DFT results

With HISS, we obtain for N_O-F complex near the a-HfO2/a-In2O3 interface (z = 2.3 Å into amorphous In2O3, with z = 0 at interface 1) (remark: one site in one model; includes a wider rearrangement of the stack; an unsure charge correction; the same calculation in HSE06 missed its lab check) a transition level above valence band of amorphous In2O3 (+6/+4) of 1.45 eV.